{"compound": "Ge3C", "system": "slab model of the (11-20) surface, about 7 Å thick ({110} on the underlying cubic axes)", "method": "r2SCAN", "DOS within ~0.2 eV of E_F [states/eV per atom]": 0.372}
{"compound": "Hf2MnRh", "space_group": "Fm-3m", "system": "(110) surface, 6.7 Å film", "method": "EV93", "WF [eV]": 3.66}
{"compound": "(100) tetragonal VPt4 surface", "space_group": "I4/m, tetragonal", "system": "9.2 Å film", "method": "BEEF-vdW", "WF [eV]": 5.34}
{"compound": "trigonal Ni7Au2", "space_group": "P-31m, trigonal", "system": "neutral nickel vacancy (V_Ni) (next to 6 Au and 6 Ni), 27-atom cell, Au-rich", "method": "PET-OMat-S (machine-learned potential)", "E_f [eV]": 0.79}
{"compound": "monoclinic Ca2MnBr6", "space_group": "C2/m, monoclinic", "system": "2D slab, 2 layers", "method": "PBEsol+DMFT", "largest long-lived d-shell local moment in the paramagnetic state [μB]": 4.879, "instantaneous d-shell moment (maximum over sites) [μB]": 4.891}
{"compound": "(11-20) hexagonal Fe2Co surface", "space_group": "P-6m2, hexagonal", "system": "6.1 Å film", "method": "r2SCAN", "remark": "doubtful", "WF [eV]": 3.76}
{"compound": "tetragonal Ba2PdZn3Ga4", "space_group": "P-4m2, tetragonal", "system": "neutral gallium vacancy (V_Ga) (site 1 of 3), 30-atom cell", "method": "HSE03", "DOS within ~0.4 eV of E_F [states/eV per atom]": 0.424}
{"compound": "hexagonal La3CrAlS7", "space_group": "P6_3, hexagonal", "system": "neutral oxygen interstitial (O_i), 24-atom cell", "method": "PBEsol+DMFT", "largest long-lived d-shell local moment in the paramagnetic state [μB]": 3.889, "instantaneous d-shell moment (maximum over sites) [μB]": 3.999}
{"compound": "cubic HfIr2Zn", "space_group": "Fm-3m, cubic", "system": "neutral hafnium vacancy (V_Hf), 32-atom cell, from the pure elements", "method": "r2SCAN", "E_f [eV]": 5.41}
{"compound": "(110) tetragonal Ir4Rh5Ni surface", "space_group": "P4/mmm, tetragonal", "system": "5.7 Å film", "method": "r2SCAN", "DOS within ~0.2 eV of E_F [states/eV per atom]": 1.375, "spin polarization ratio near the Fermi energy [%]": -4.76, "largest local magnetic moment (spin contribution) [μB]": 0.892}
{"compound": "(10-10) hexagonal WCo5 surface", "space_group": "P-62m, hexagonal", "system": "7.5 Å film", "method": "PBEsol", "mean nearest-neighbour distance [Å]": 2.409, "slab thickness between the outermost nuclei [Å]": 6.222, "minimum nearest-neighbour distance [Å]": 2.364}
{"compound": "(010) monoclinic Sn5HgSe6 surface", "space_group": "C2/m, monoclinic", "system": "6.3 Å film", "method": "optPBE-vdW", "remark": "doubtful: it includes the strain energy of another functional's geometry", "surface formation energy [J/m^2]": 0.52}